Simulation summary

lanthanum-doped wurtzite Al₀.₆₇Sc₀.₃₃N (16.7% of cation sites), (0001) layer biaxially strained by +3%, one Al₂₄Sc₁₆La₈N₄₈ quasirandom cell, no configurational averaging / r2SCAN+rVV10 / mean Born effective charge of nitrogen at right angles to the c axis: -3.00 e / mean BEC of N along c: -3.18 e
P21/c HfO₂, epitaxially strained to the (001) plane of the polar phase at -3% biaxial strain, in its own lowest-energy orientation / r2SCAN+rVV10 (remark: not checked against measurements) / energy difference from the polar Pca2_1 film, E − E_film(Pca2_1): -38.3 meV per formula unit
amorphous Ta₂O₅ with an areal OH density of 4.7 groups/nm², reaction O-H* + Ti(OiPr)4 → O-Ti(OiPr)3* + iPrOH (first ligand exchange), periodic surface cell, 1.27 nm² / r2SCAN+rVV10 (remark: this method missed its lab check on barriers; one patch of a glass that a learned potential made) / forward reaction barrier from the adsorbed state: 0.71 eV / relative energy of the transition state (zero = separated reactants): -1.61 eV / reverse activation energy from the adsorbed products: 0.44 eV / overall reaction barrier, maximum energy rise from any state to a subsequent state, including product desorption: 1.25 eV
hafnium zirconate (HfZrO₄) (space group Pc, no. 7), complex of hafnium-site aluminum and oxygen-site fluorine, ordered alloy, ground-state structure in each charge state / DD-r2SCAN (remark: not checked against measurements) / (-1/-2) double acceptor level above the valence band: 5.97 eV / dε(-1/-2)/dP, referenced to the VBM: 15 meV/GPa / pressure coefficient of E_C − ε(-1/-2): -1 meV/GPa
SiH₃Cl* → SiH₂Cl* + H* on Co/Si-terminated CoSi(100) / harmonic transition-state theory on optB88-vdW//rev-vdW-DF2 (remark: the same calculation in rev-vdW-DF2 missed its lab check on barriers; it probably has a faster way to split) / log10(k_f/s⁻¹) at 200 °C: 10.0 / log10(k_f/s⁻¹) at 300 °C: 10.6 / log10(k_f/s⁻¹) at 400 °C: 11.0 / log10 of the backward rate constant in site⁻¹ s⁻¹ at 300 °C and unit coverages: 10.2 / common logarithm of the reaction probability per molecule striking the surface from the gas at 300 °C: 0.0
elemental Cu in bulk form (space group Fm-3m), etch reaction Cu(s) + HI(g) + PMe3(g) → CuI(PMe3)(g) + 0.5 H2(g) / RPBE//r2SCAN+rVV10 (remark: only r2SCAN+rVV10 has a lab check's verdict) / overall reaction energy, normalised to the number of atoms removed: -0.80 eV
Si-doped antipolar orthorhombic Pbca Hf₀.₅Zr₀.₅O₂ with 6.25% of the cation sites occupied by Si, film constrained in plane to the (001) net of the polar phase, biaxially strained by -3%, own lowest-energy orientation, alloy modeled by one Hf₁₅Zr₁₅Si₂O₆₄ SQS / r2SCAN+rVV10 (remark: not checked against measurements) / energy difference from the polar Pca2_1 film, E − E_film(Pca2_1): -20.4 meV per formula unit
adsorbed SiH₃Cl on Si-terminated NbSi₂(10-12) / rev-vdW-DF2 (remark: this method missed its lab check; some starts fell apart, so it may be short-lived) / binding energy to the surface (negative if bound): -1.00 eV / E_form (ref. SiH₄(g), HCl(g), H₂(g)): -1.76 eV